Within WC, La3B2C2N2 (#12) (-1% isotropic strain within the (100) plane) is found to have a density of states within about 0.2 eV of the Fermi level of 0.221 states/eV per atom.
Within r²SCAN, NaZrPO5 (C2/c) (+3.6% biaxial strain in the (001) plane) is found to have a lattice constant a of 7.185 Å, a lattice constant b of 9.053 Å, a lattice constant c of 7.424 Å, a density of 3.494 g/cm³, a mean distance to the nearest neighbour of 1.747 Å and a shortest distance from P to its first shell of neighbours of 1.545 Å.
Within r²SCAN, VCoGe (#62) (-2.4% (001) biaxial strain, out-of-plane dimension fixed) (remark: doubtful) is found to have an energy relative to the unstrained cell of 22.71 meV/atom.
RuCo2Ni (#8) (under +2.25% shear between [100] and [010]) was studied in LDA, where its magnetic moment equals 0.5 μB/atom.